TaRh3Al2 in P4/mmm; DFT (r2SCAN); temperature coefficient of resistivity at 300 K: 0.35 % per K; electrical resistivity at 77 K: 1.6 μΩ·cm; 8 nm wire resistivity at 300 K along the best of three axes: 22 μΩ·cm; current-weighted average electron MFP ⟨ℓ⟩ at 300 K: 21 nm; Drude momentum relaxation time at 300 K: 20 fs; electronic contribution to the thermal conductivity at 300 K (Wiedemann–Franz law): 87 W m⁻¹ K⁻¹
Zr4Sb2AsP in P-3m1; DFT (r2SCAN); temperature coefficient of resistivity at 300 K: 0.37 % per K; electrical resistivity at 77 K: 5.1 μΩ·cm; 8 nm wire resistivity at 300 K along the best of three axes: 68 μΩ·cm; current-weighted average electron MFP ⟨ℓ⟩ at 300 K: 12 nm; Drude momentum relaxation time at 300 K: 24 fs; electronic contribution to the thermal conductivity at 300 K (Wiedemann–Franz law): 20 W m⁻¹ K⁻¹